DFT results

[DD-PBE0 on HSE06 geometries] monoclinic ZrO2 in P21/c, N on O's site next to interstitial F, charge -1, spin 1/2, on the O site with 3 Zr at a mean 2.09 Å, about C1 symmetry, nucleus: Zr with 6 O at 2.07 to 2.35 Å, 1 N at 2.13 Å and 1 F at 2.54 Å, 2.13 Å from the atom with the most spin (remark: this charge is never the stable one; the isotropic part is numerically unsure by about 3 MHz; the isotropic part lacks core polarization): a_iso(⁹¹Zr) = -3.85 MHz